[r²SCAN+rVV10] SiMe3(NHSiMe3) adsorbed on fluorinated α-Al2O3(0001), with 15.3 bridging F per nm², coverage 0.73 per nm², intact: shortest adsorbate-surface H(ads)···F(surf) contact (non-bonded) = 2.47 Å
[r²SCAN+rVV10] SiMe3(NHSiMe3) adsorbed on β-Si3N4(0001) with 6.0 F and 6.0 NH per nm², coverage 0.67 per nm², intact: shortest adsorbate-surface H(ads)···F(surf) contact (non-bonded) = 2.27 Å
[r²SCAN+rVV10] SiH3(NMe2) adsorbed on fluorinated anatase TiO2(101), with 5.2 terminal F and 5.2 bridging F per nm², coverage 0.86 per nm², intact (remark: the gap nearly closes, so it's sensitive to the cell and method): shortest adsorbate-surface H(ads)···F(surf) contact (non-bonded) = 2.31 Å, largest Si-N bond length change upon adsorption = 0.031 Å, largest Si-H bond length change upon adsorption = -0.017 Å